Computed values

r²SCAN+rVV10 run on hexafluoroacetylacetone (enol) adsorbed on bare TiN(111), ending in Ti, coverage 1.08 per nm², intact (remark: the slab's magnetism is unchecked; the slab's magnetism is probably much exaggerated; at best metastable, as a reacted form is lower in r2SCAN+rVV10) finished: E_def,surf = 0.19 eV, ΔE_def of the adsorbate = 4.47 eV, adsorbate-slab interaction energy, excluding deformation energies = -9.89 eV, ΔEc,nl on adsorption (nonlocal dispersion term) = -0.73 eV
DFT (r2SCAN) run on SiC [F-43m, No. 216], In_Si substitutional defect at a 90° Shockley partial with C core, Burgers vector 1/6⟨112⟩, line along ⟨110⟩, glide plane (111), core structure: glide set, with the double-period reconstruction, one defect per 12.3 Å of line (remark: this method missed its lab check in Si) finished: binding energy to the dislocation (positive = attractive) at a Fermi level 0.52 eV above the VBM = 1.19 eV, binding energy to the dislocation (positive = attractive) at a Fermi level 1.72 eV above the VBM = 1.19 eV